First-principles data

crystal	symmetry	method	average nearest-neighbor distance around Y (CN = 8) [angstrom]
In₃Ni₃Rh₃Sc₂Y	Imm2, #44	DFT (r2SCAN)	2.848